Computed values

* CuPt-ordered GaAlAs2, (11-20) surface plane, 8.0-Å-thick slab: HSE06@PBE E_vac − E_CBM 3.85 eV
* YSc2InN4 (I-4m2), (1 0 0) surface plane, 4.6-Å-thick slab: DFT-PBEsol E_vac − E_CBM 2.65 eV
* SnSSe (P3m1), 2D sheet, 1-layer-thick film: DFT (LDA) (remark: doubtful) E_vac − E_CBM 5.42 eV
* ZB GaAs, (1 1 0) surface plane, 8.1-Å-thick slab: DFT-PBE E_vac − E_CBM 3.88 eV [lab value: electron affinity = 4.07 eV (single crystal, (110) face, photoelectric threshold minus gap)]